According to rev-vdW-DF2, SiCl$_2$ on Si-terminated NbSi$_2$(10$\bar{1}$2) has a minimum adsorbate–surface Si–Nb distance of 2.53 angstrom, a shortest adsorbate-surface Si-Si bond length of 2.57 angstrom and a Cl-Si bond length of the adsorbed species of 2.08 angstrom.

According to ωB97M-V//ωB97X-D3(BJ), the dissociation of SiHF⁻ into SiH and F⁻ in the gas phase (remark: not checked against measurements) has a ΔE$_{diss}$(0 K) of 3.50 eV.